First-principles data

Formula	Case	Method	Al–N distance (bond formed in the reaction) [Å]	Al-N MBO (bond formed on reaction)
the reactant complex of the gas-phase ligand exchange Sb(N(CH3)2)3 + AlCl3 → Sb(N(CH3)2)2Cl + Al(N(CH3)2)Cl2	singlet	ωB97X-D3(BJ)	1.95	0.65